DFT results

MACE-MPA-0 (machine-learned potential) predicts that Ti2Ta2Mo (space group P-1) has a cell volume per atom of 17.2 Å3/atom.

LAK gives Mg4Te2SSe (space group Pmm2) a cell volume per atom of 29.2 Å3/atom.

DFT-PBEsol predicts that KDyTe2 (space group R-3m) has a cell volume per atom of 34.4 Å3/atom.

mBEEF predicts that Ta3In (space group P6_3/mmc) has a cell volume per atom of 18.3 Å3/atom.

MACE-MPA-0 (machine-learned potential) predicts that L21 HfCo2Ga (uniaxial strain ∥ [111]: -1%) has a cell volume per atom of 13.4 Å3/atom.

DFT-PBEsol gives Au2Al2Se3Te (space group C2) a cell volume per atom of 24.8 Å3/atom.

r2SCAN+D3(BJ) predicts that TiSn3Se8 (space group P2/m) (+1.2% uniaxial strain along [100]) has a cell volume per atom of 25.4 Å3/atom.

r2SCAN+SOC predicts that SnGe6C (space group Pm) has a cell volume per atom of 21.0 Å3/atom.